Calculated properties

Q: What does B3LYP-D4/C-PCM with no outer waters give for [WO(C2H3O2)(OH)2(H2O)2] in water (distorted octahedral, doublet, ligand bound by 1 carboxyl O; ligand, in any protonation state: acetate)?
A: The bond length r(W–O) to the ligand's carboxyl group is 2.088 Å, the d(W–O_oxo) is 1.721 Å, the smallest W–O bond length to a hydroxido ligand is 1.950 Å, the max. tungsten–hydroxide bond length r(W–OH) is 1.958 Å, the shortest tungsten–water bond length is 2.156 Å and the length of the longest tungsten–water bond is 2.386 Å.